Simulation summary

* CaAuSi in P-6m2: r2SCAN N(E_F) with SOC 0.37 per eV per atom
* Hf4Zr2In3N3 in C2/c: r2SCAN N(E_F) with SOC 0.35 per eV per atom